- gas-phase dissociative electron attachment e⁻ + AuMe2 → AuMe⁻ + CH3: PBE0-D3(BJ)//ωB97X-D3(BJ) (remark: not checked against measurements) Eth (thermochemical, 0 K) 0.51 eV
- the gas-phase dissociative ionization e⁻ + WF3Cl3 → WF2Cl3 + F⁺ + 2 e⁻: CCSD(T)//ωB97X-D3(BJ) (remark: not checked against measurements; some of this molecule's thresholds have a large triples correction) Eth (thermochemical, 0 K) 21.38 eV
- the gas-phase dissociative ionization e⁻ + Me2NNH2 → NMe2⁺ + NH2 + 2 e⁻, parent molecule: 1,1-dimethylhydrazine: r2SCAN-D4//ωB97X-D3(BJ) (remark: a ground state's spin is unsure; the ion is taken intact, though it has a lower isomer) Eth (thermochemical, 0 K) 10.85 eV
- gas-phase dissociative electron attachment e⁻ + AlH(OMe) → Al(OMe) + H⁻: ωB97M-V//ωB97X-D3(BJ) (remark: not checked against measurements) Eth (thermochemical, 0 K) 0.52 eV
- gas-phase dissociative electron attachment e⁻ + Mo(NCMe) → Mo⁻ + MeCN, NCMe: acetonitrile: PBE0-D3(BJ)//ωB97X-D3(BJ) (remark: not checked against measurements) Eth (thermochemical, 0 K) 0.38 eV
- the gas-phase ion-pair formation e⁻ + SiF2I → SiF2⁺ + I⁻ + e⁻: B2GP-PLYP-D3(BJ)//ωB97X-D3(BJ) (remark: not checked against measurements) Eth (thermochemical, 0 K) 8.92 eV
- dissociative attachment process e + MoF3 → F + MoF2⁻ in the gas phase: B2GP-PLYP-D3(BJ)//ωB97X-D3(BJ) (remark: not checked against measurements; a ground state's spin is unsure) Eth (thermochemical, 0 K) 4.07 eV
- gas-phase dissociative electron attachment e⁻ + acnac → CH3NCCHC(O)CH3⁻ + CH3, parent molecule: the neutral radical of the 4-methylamino-3-penten-2-onato ligand: r2SCAN-D4//ωB97X-D3(BJ) (remark: not checked against measurements) Eth (thermochemical, 0 K) 1.03 eV
- RuCl3⁺ + OH + 2e⁻ channel in electron ionization of gas-phase RuCl3(OH): CCSD(T)//ωB97X-D3(BJ) (remark: not checked against measurements; some of this molecule's thresholds have a large triples correction) Eth (thermochemical, 0 K) 12.17 eV
- gas-phase DEA reaction e⁻ + NH → N + H⁻: PBE0-D3(BJ)//ωB97X-D3(BJ) (remark: not checked against measurements) Eth (thermochemical, 0 K) 2.89 eV
- electron-impact fragmentation of PtO3 gas into the cation PtO2⁺ and the atomic anion O⁻: CCSD(T)//ωB97X-D3(BJ) (remark: not checked against measurements; some of this molecule's thresholds have a large triples correction) Eth (thermochemical, 0 K) 12.71 eV
- dissociative electron ionisation of an isolated GeClBr molecule into GeBr⁺, atomic chlorine and 2 outgoing electrons: B2GP-PLYP-D3(BJ)//ωB97X-D3(BJ) (remark: not checked against measurements) Eth (thermochemical, 0 K) 11.25 eV
- gas-phase ion-pair formation e⁻ + Si(CH2tBu)(OMe)3 → Si(OMe)3⁻ + CH2tBu⁺ (rearranged) + e⁻: r2SCAN-D4//ωB97X-D3(BJ) (remark: not checked against measurements) Eth (thermochemical, 0 K) 8.91 eV
- the gas-phase dissociative electron attachment e⁻ + AlOCl2 → AlOCl + Cl⁻: PBE0-D3(BJ)//ωB97X-D3(BJ) (remark: not checked against measurements) Eth (thermochemical, 0 K) -0.15 eV
- gas-phase dissociative ionization e⁻ + GaMe(OSiMe3) → GaMe⁺ + OSiMe3 + 2 e⁻: r2SCAN-D4//ωB97X-D3(BJ) (remark: not checked against measurements) Eth (thermochemical, 0 K) 10.88 eV
- dissociative electron attachment to gas-phase Ni(PF3)4 producing Ni(PF3)3⁻ and PF3: B2GP-PLYP-D3(BJ)//ωB97X-D3(BJ) (remark: not checked against measurements) Eth (thermochemical, 0 K) 0.17 eV
- gas-phase dissociative electron attachment e⁻ + PCl2(SMe) → PCl(SMe)⁻ + Cl: PBE0-D3(BJ)//ωB97X-D3(BJ) (remark: not checked against measurements) Eth (thermochemical, 0 K) 1.60 eV
- the gas-phase dissociative ionization e⁻ + CuCl(C2H4) → Cu(C2H4) + Cl⁺ + 2 e⁻: PBE0-D3(BJ)//ωB97X-D3(BJ) (remark: not checked against measurements) Eth (thermochemical, 0 K) 18.05 eV
- dissociative attachment process e + PtCl3 → Cl + PtCl2⁻ in the gas phase: ωB97M-V//ωB97X-D3(BJ) (remark: not checked against measurements) Eth (thermochemical, 0 K) -1.79 eV
- gas-phase dissociative electron attachment e⁻ + Si(NMe2)3(OiPr) → Si(NMe2)2(OiPr)⁻ + NMe2: r2SCAN-D4//ωB97X-D3(BJ) (remark: not checked against measurements) Eth (thermochemical, 0 K) 2.87 eV
- the gas-phase dissociative electron attachment e⁻ + TiF2 → TiF + F⁻: ωB97M-V//ωB97X-D3(BJ) (remark: not checked against measurements) Eth (thermochemical, 0 K) 3.06 eV
- gas-phase dissociative electron attachment e⁻ + SnMe2Et → SnMe2 + C2H5⁻: ωB97M-V//ωB97X-D3(BJ) (remark: not checked against measurements) Eth (thermochemical, 0 K) 1.72 eV
- reaction Ti(SH)(g) + e⁻ → Ti⁺(g) + SH(g) + 2e⁻: B2GP-PLYP-D3(BJ)//ωB97X-D3(BJ) (remark: not checked against measurements) Eth (thermochemical, 0 K) 9.86 eV
- dissociative electron attachment to gas-phase OsCl3 yielding Cl⁻ and OsCl2: ωB97M-V//ωB97X-D3(BJ) (remark: not checked against measurements) Eth (thermochemical, 0 K) -0.64 eV